Relaxed structures from a DFT study of NH3 adsorbed on Rh(211) precovered with 2.8 CH2CHCH2 per nm²

They can include metastable forms and reference structures, such as a clean host or a free molecule. Learned potentials proposed many of the starting structures, and made any amorphous part.

A slab (C9H18NRh72), relaxed in rev-vdW-DF2 with the first 36 atoms held:
100
Lattice="10.4379 0 0 -2.0876 10.227 0 0 0 25" pbc="T T F"
Rh 9.394 0.852 6
Rh 7.307 2.557 6
Rh 5.219 4.261 6
Rh 3.131 5.966 6
Rh 1.044 7.67 6
Rh -1.044 9.375 6
Rh 3.479 0 6.778
Rh 1.392 1.704 6.778
Rh -0.696 3.409 6.778
Rh 7.654 5.114 6.778
Rh 5.567 6.818 6.778
Rh 3.479 8.523 6.778
Rh 5.915 0.852 7.556
Rh 3.827 2.557 7.556
Rh 1.74 4.261 7.556
Rh -0.348 5.966 7.556
Rh 8.002 7.67 7.556
Rh 5.915 9.375 7.556
Rh 0 0 8.334
Rh 8.35 1.704 8.334
Rh 6.263 3.409 8.334
Rh 4.175 5.114 8.334
Rh 2.088 6.818 8.334
Rh 0 8.523 8.334
Rh 2.436 0.852 9.112
Rh 0.348 2.557 9.112
Rh 8.698 4.261 9.112
Rh 6.611 5.966 9.112
Rh 4.523 7.67 9.112
Rh 2.436 9.375 9.112
Rh 6.959 0 9.89
Rh 4.871 1.704 9.89
Rh 2.783 3.409 9.89
Rh 0.696 5.114 9.89
Rh -1.392 6.818 9.89
Rh 6.959 8.523 9.89
Rh 7.293 2.541 10.648
Rh 5.21 4.248 10.649
Rh 3.119 5.951 10.647
Rh 9.383 0.837 10.654
Rh 1.028 7.659 10.65
Rh -1.057 9.364 10.654
Rh 1.388 1.688 11.42
Rh 9.73 3.393 11.4
Rh 7.642 5.102 11.396
Rh 5.549 6.808 11.398
Rh 3.459 8.508 11.404
Rh 1.364 10.221 11.425
Rh 5.912 0.865 12.189
Rh 1.752 4.262 12.192
Rh -0.34 5.978 12.212
Rh 7.995 7.684 12.193
Rh 5.931 9.374 12.219
Rh 3.817 2.544 12.257
Rh 10.422 0.005 13.007
Rh 8.345 1.708 13.017
Rh 6.27 3.414 13.018
Rh 4.189 5.116 12.996
Rh 2.077 6.817 13.024
Rh -0.007 8.511 13.015
Rh 0.325 2.559 13.689
Rh 8.688 4.252 13.698
Rh 6.599 5.935 13.674
Rh 4.485 7.663 13.686
Rh 2.427 9.36 13.694
Rh 2.399 0.841 13.793
Rh 4.825 10.206 14.435
Rh 4.871 1.678 14.509
Rh 2.809 3.481 14.494
Rh 0.634 5.066 14.459
Rh 8.983 6.791 14.468
Rh 6.888 8.426 14.516
H -1.112 9.968 15.694
N 1.854 0.267 15.776
H 3.893 5.555 15.862
H 8.207 1.422 16.236
C 3.536 4.566 16.173
H 0.489 9.893 16.181
C 7.224 0.932 16.266
C 6.085 1.841 16.342
H 1.712 1.091 16.366
H 6.296 2.917 16.351
C 1.213 5.532 16.403
H 1.642 6.543 16.357
C 2.162 4.447 16.521
H 6.111 6.675 16.468
C 8.786 7.273 16.499
C 6.307 7.753 16.475
C 4.771 1.385 16.632
C 7.652 8.193 16.572
H 4.282 3.964 16.694
H 4.654 0.326 16.895
H 8.587 6.274 16.921
H -0.694 7.681 16.851
H 5.5 8.356 16.89
H 7.827 9.214 16.935
H 7.185 0.091 16.976
H 0.322 5.456 17.034
H 4.043 2.055 17.095
H 1.836 3.568 17.09

A slab (C9H18NRh72), relaxed in rev-vdW-DF2 with the first 36 atoms held:
100
Lattice="10.4379 0 0 -2.0876 10.227 0 0 0 25" pbc="T T F"
Rh 9.394 0.852 6
Rh 7.307 2.557 6
Rh 5.219 4.261 6
Rh 3.131 5.966 6
Rh 1.044 7.67 6
Rh -1.044 9.375 6
Rh 3.479 0 6.778
Rh 1.392 1.704 6.778
Rh -0.696 3.409 6.778
Rh 7.654 5.114 6.778
Rh 5.567 6.818 6.778
Rh 3.479 8.523 6.778
Rh 5.915 0.852 7.556
Rh 3.827 2.557 7.556
Rh 1.74 4.261 7.556
Rh -0.348 5.966 7.556
Rh 8.002 7.67 7.556
Rh 5.915 9.375 7.556
Rh 0 0 8.334
Rh 8.35 1.704 8.334
Rh 6.263 3.409 8.334
Rh 4.175 5.114 8.334
Rh 2.088 6.818 8.334
Rh 0 8.523 8.334
Rh 2.436 0.852 9.112
Rh 0.348 2.557 9.112
Rh 8.698 4.261 9.112
Rh 6.611 5.966 9.112
Rh 4.523 7.67 9.112
Rh 2.436 9.375 9.112
Rh 6.959 0 9.89
Rh 4.871 1.704 9.89
Rh 2.783 3.409 9.89
Rh 0.696 5.114 9.89
Rh -1.392 6.818 9.89
Rh 6.959 8.523 9.89
Rh 9.385 0.846 10.643
Rh -1.056 9.361 10.647
Rh 7.292 2.543 10.65
Rh 5.203 4.246 10.658
Rh 3.118 5.953 10.656
Rh 1.034 7.653 10.655
Rh 1.377 1.688 11.406
Rh 9.725 3.4 11.401
Rh 7.639 5.1 11.399
Rh 5.542 6.804 11.425
Rh 3.476 8.508 11.419
Rh 1.375 10.217 11.398
Rh 5.908 0.867 12.184
Rh 3.835 2.556 12.229
Rh 1.736 4.275 12.201
Rh -0.347 5.97 12.236
Rh 8.012 7.67 12.188
Rh 5.922 9.371 12.218
Rh 8.349 1.706 13.018
Rh 6.261 3.417 13.028
Rh 4.163 5.095 13.017
Rh 2.083 6.824 13.014
Rh 0.011 8.533 13.005
Rh 8.341 10.226 13.017
Rh 2.417 0.84 13.698
Rh 0.325 2.53 13.681
Rh 8.656 4.256 13.69
Rh 6.61 5.954 13.694
Rh 2.416 9.38 13.687
Rh 4.504 7.656 13.793
Rh 6.924 0.005 14.438
Rh 4.843 1.671 14.509
Rh 2.704 3.375 14.472
Rh 0.62 5.028 14.507
Rh -1.373 6.851 14.481
Rh 6.937 8.498 14.456
H 3.778 6.081 15.765
N 4.061 7.067 15.807
H -0.174 8.77 15.96
H 3.288 7.631 16.173
C -0.642 7.814 16.224
C 7.129 0.804 16.349
H 8.067 9.945 16.322
H 8.138 1.231 16.426
C 6.037 1.761 16.39
H 6.298 2.827 16.406
H 4.885 7.167 16.407
C 7.556 8.975 16.39
H -0.257 3.414 16.529
C 2.449 3.838 16.506
C 0.012 4.476 16.494
C 8.403 7.814 16.518
C 4.692 1.381 16.629
C 1.383 4.831 16.558
H 0.006 7.126 16.769
H 4.479 0.33 16.857
H 2.154 2.853 16.9
H 3.419 4.169 16.908
H -0.752 5.146 16.891
H 1.647 5.851 16.865
H 7.987 6.948 17.046
H 6.674 8.995 17.041
H 4.898 10.152 16.998
H 4.003 2.091 17.075

A slab (C9H18NRh72), relaxed in rev-vdW-DF2 with the first 36 atoms held:
100
Lattice="10.4379 0 0 -2.0876 10.227 0 0 0 25" pbc="T T F"
Rh 9.394 0.852 6
Rh 7.307 2.557 6
Rh 5.219 4.261 6
Rh 3.131 5.966 6
Rh 1.044 7.67 6
Rh -1.044 9.375 6
Rh 3.479 0 6.778
Rh 1.392 1.704 6.778
Rh -0.696 3.409 6.778
Rh 7.654 5.114 6.778
Rh 5.567 6.818 6.778
Rh 3.479 8.523 6.778
Rh 5.915 0.852 7.556
Rh 3.827 2.557 7.556
Rh 1.74 4.261 7.556
Rh -0.348 5.966 7.556
Rh 8.002 7.67 7.556
Rh 5.915 9.375 7.556
Rh 0 0 8.334
Rh 8.35 1.704 8.334
Rh 6.263 3.409 8.334
Rh 4.175 5.114 8.334
Rh 2.088 6.818 8.334
Rh 0 8.523 8.334
Rh 2.436 0.852 9.112
Rh 0.348 2.557 9.112
Rh 8.698 4.261 9.112
Rh 6.611 5.966 9.112
Rh 4.523 7.67 9.112
Rh 2.436 9.375 9.112
Rh 6.959 0 9.89
Rh 4.871 1.704 9.89
Rh 2.783 3.409 9.89
Rh 0.696 5.114 9.89
Rh -1.392 6.818 9.89
Rh 6.959 8.523 9.89
Rh 9.385 0.846 10.643
Rh -1.056 9.361 10.647
Rh 7.292 2.543 10.65
Rh 5.203 4.246 10.658
Rh 3.118 5.953 10.656
Rh 1.034 7.653 10.654
Rh 1.377 1.688 11.406
Rh 9.725 3.4 11.401
Rh 7.639 5.1 11.399
Rh 5.541 6.804 11.424
Rh 3.476 8.508 11.419
Rh 1.375 10.217 11.398
Rh 5.907 0.867 12.184
Rh 3.834 2.557 12.229
Rh 1.736 4.275 12.201
Rh -0.347 5.97 12.236
Rh 8.012 7.67 12.188
Rh 5.921 9.371 12.218
Rh 8.349 1.706 13.018
Rh 6.26 3.417 13.027
Rh 4.163 5.095 13.018
Rh 2.083 6.825 13.012
Rh 0.011 8.533 13.006
Rh 8.34 10.225 13.017
Rh 2.416 0.84 13.698
Rh 0.325 2.53 13.68
Rh 8.655 4.256 13.69
Rh 6.61 5.954 13.693
Rh 2.416 9.38 13.688
Rh 4.503 7.657 13.794
Rh 6.924 0.006 14.438
Rh 4.843 1.673 14.508
Rh 2.703 3.375 14.473
Rh 0.619 5.027 14.508
Rh -1.376 6.849 14.481
Rh 6.936 8.498 14.456
H 3.501 6.202 15.727
N 4.054 7.064 15.804
H -0.179 8.762 15.967
C -0.651 7.807 16.228
C 7.134 0.816 16.346
H 4.915 6.874 16.325
H 3.505 7.785 16.281
H 8.062 9.944 16.326
H 8.142 1.242 16.416
C 6.042 1.773 16.385
H 6.303 2.839 16.395
C 7.549 8.974 16.392
H -0.266 3.4 16.516
C 2.44 3.838 16.507
C -0.002 4.463 16.489
C 8.393 7.811 16.519
C 4.697 1.396 16.631
C 1.368 4.825 16.563
H -0.007 7.116 16.775
H 4.483 0.346 16.865
H 2.152 2.85 16.901
H 3.409 4.176 16.904
H -0.77 5.128 16.885
H 1.622 5.842 16.885
H 7.973 6.945 17.044
H 6.663 8.992 17.036
H 4.906 10.168 17
H 4.011 2.11 17.076

A slab (C9H18NRh72), relaxed in rev-vdW-DF2 with the first 36 atoms held:
100
Lattice="10.4379 0 0 -2.0876 10.227 0 0 0 25" pbc="T T F"
Rh 9.394 0.852 6
Rh 7.307 2.557 6
Rh 5.219 4.261 6
Rh 3.131 5.966 6
Rh 1.044 7.67 6
Rh -1.044 9.375 6
Rh 3.479 0 6.778
Rh 1.392 1.704 6.778
Rh -0.696 3.409 6.778
Rh 7.654 5.114 6.778
Rh 5.567 6.818 6.778
Rh 3.479 8.523 6.778
Rh 5.915 0.852 7.556
Rh 3.827 2.557 7.556
Rh 1.74 4.261 7.556
Rh -0.348 5.966 7.556
Rh 8.002 7.67 7.556
Rh 5.915 9.375 7.556
Rh 0 0 8.334
Rh 8.35 1.704 8.334
Rh 6.263 3.409 8.334
Rh 4.175 5.114 8.334
Rh 2.088 6.818 8.334
Rh 0 8.523 8.334
Rh 2.436 0.852 9.112
Rh 0.348 2.557 9.112
Rh 8.698 4.261 9.112
Rh 6.611 5.966 9.112
Rh 4.523 7.67 9.112
Rh 2.436 9.375 9.112
Rh 6.959 0 9.89
Rh 4.871 1.704 9.89
Rh 2.783 3.409 9.89
Rh 0.696 5.114 9.89
Rh -1.392 6.818 9.89
Rh 6.959 8.523 9.89
Rh 9.379 0.842 10.648
Rh 7.301 2.555 10.646
Rh 1.038 7.662 10.648
Rh 5.209 4.245 10.657
Rh 3.116 5.952 10.657
Rh -1.056 9.36 10.654
Rh 1.38 1.684 11.4
Rh 9.722 3.402 11.422
Rh 7.652 5.103 11.418
Rh 5.548 6.807 11.399
Rh 3.453 8.506 11.427
Rh 1.382 10.208 11.417
Rh 5.913 0.845 12.181
Rh 3.837 2.558 12.231
Rh 1.756 4.253 12.193
Rh -0.35 5.963 12.231
Rh 8 7.682 12.191
Rh 5.906 9.377 12.227
Rh 10.434 0.01 13.023
Rh 8.349 1.707 12.995
Rh 6.254 3.418 13.007
Rh 4.187 5.119 13.024
Rh 2.074 6.809 13.025
Rh -0.01 8.519 13.011
Rh 2.394 0.857 13.681
Rh 0.341 2.542 13.689
Rh 6.596 5.981 13.695
Rh 4.514 7.645 13.694
Rh 8.676 4.242 13.794
Rh 2.39 9.33 13.793
Rh 4.877 10.21 14.43
Rh 4.839 1.626 14.474
Rh 2.801 3.4 14.496
Rh 0.684 5.058 14.462
Rh 9.016 6.814 14.466
Rh 6.931 8.533 14.492
H 7.76 2.695 15.703
N 8.179 3.63 15.79
C 2.057 9.292 15.877
H 1.03 8.962 16.068
H -1.476 9.45 16.145
H 7.492 4.274 16.196
H 4.055 5.043 16.207
H 2.802 8.558 16.227
C 4.423 0.45 16.273
C 5.769 0.942 16.303
C 8.35 8.56 16.335
H 6.566 0.14 16.372
H 9.014 3.585 16.38
C 3.535 4.09 16.366
C 1.298 5.286 16.45
H 1.83 6.247 16.492
C -1.38 7.314 16.497
C 2.128 4.104 16.567
C 6.967 8.769 16.601
H 3.634 1.014 16.784
H -0.321 7.404 16.763
H 6.027 1.8 16.933
H 4.129 3.317 16.858
H 6.656 9.784 16.863
H 1.664 3.21 16.998
H 0.384 5.277 17.058
H 8.532 6.536 17.07
H 6.39 7.971 17.082

A slab (C9H18NRh72), relaxed in rev-vdW-DF2 with the first 36 atoms held:
100
Lattice="10.4379 0 0 -2.0876 10.227 0 0 0 25" pbc="T T F"
Rh 9.394 0.852 6
Rh 7.307 2.557 6
Rh 5.219 4.261 6
Rh 3.131 5.966 6
Rh 1.044 7.67 6
Rh -1.044 9.375 6
Rh 3.479 0 6.778
Rh 1.392 1.704 6.778
Rh -0.696 3.409 6.778
Rh 7.654 5.114 6.778
Rh 5.567 6.818 6.778
Rh 3.479 8.523 6.778
Rh 5.915 0.852 7.556
Rh 3.827 2.557 7.556
Rh 1.74 4.261 7.556
Rh -0.348 5.966 7.556
Rh 8.002 7.67 7.556
Rh 5.915 9.375 7.556
Rh 0 0 8.334
Rh 8.35 1.704 8.334
Rh 6.263 3.409 8.334
Rh 4.175 5.114 8.334
Rh 2.088 6.818 8.334
Rh 0 8.523 8.334
Rh 2.436 0.852 9.112
Rh 0.348 2.557 9.112
Rh 8.698 4.261 9.112
Rh 6.611 5.966 9.112
Rh 4.523 7.67 9.112
Rh 2.436 9.375 9.112
Rh 6.959 0 9.89
Rh 4.871 1.704 9.89
Rh 2.783 3.409 9.89
Rh 0.696 5.114 9.89
Rh -1.392 6.818 9.89
Rh 6.959 8.523 9.89
Rh 7.293 2.541 10.648
Rh 5.21 4.248 10.649
Rh 3.119 5.952 10.647
Rh 9.383 0.837 10.654
Rh 1.028 7.659 10.65
Rh -1.057 9.364 10.655
Rh 1.388 1.688 11.42
Rh 9.731 3.393 11.4
Rh 7.642 5.102 11.397
Rh 5.549 6.808 11.398
Rh 3.459 8.508 11.404
Rh 1.364 10.221 11.425
Rh 5.912 0.865 12.189
Rh 1.753 4.261 12.192
Rh -0.34 5.978 12.212
Rh 7.995 7.684 12.193
Rh 5.931 9.374 12.219
Rh 3.817 2.544 12.257
Rh 10.423 0.006 13.008
Rh 8.345 1.707 13.017
Rh 6.271 3.414 13.018
Rh 4.19 5.117 12.996
Rh 2.078 6.816 13.024
Rh -0.006 8.511 13.015
Rh 0.325 2.558 13.689
Rh 8.688 4.252 13.698
Rh 6.599 5.936 13.674
Rh 4.486 7.663 13.686
Rh 2.427 9.36 13.694
Rh 2.399 0.841 13.793
Rh 4.825 10.205 14.435
Rh 4.872 1.679 14.508
Rh 2.811 3.484 14.494
Rh 0.634 5.064 14.458
Rh 8.984 6.79 14.467
Rh 6.89 8.426 14.516
H -1.124 9.993 15.7
N 1.858 0.266 15.776
H 3.89 5.566 15.857
H 8.209 1.408 16.243
C 3.545 4.573 16.169
H 0.479 9.866 16.168
C 7.224 0.925 16.269
C 6.089 1.839 16.341
H 6.306 2.915 16.346
H 1.748 1.088 16.377
C 1.213 5.513 16.406
H 1.632 6.529 16.368
C 2.175 4.438 16.523
H 6.115 6.673 16.468
C 8.791 7.267 16.499
C 6.313 7.751 16.476
C 4.772 1.392 16.632
C 7.658 8.189 16.572
H 4.301 3.977 16.683
H 4.648 0.336 16.898
H 8.59 6.268 16.92
H -0.688 7.673 16.851
H 5.507 8.355 16.892
H 7.836 9.209 16.936
H 7.177 0.083 16.977
H 0.322 5.425 17.037
H 4.05 2.068 17.094
H 1.86 3.556 17.093
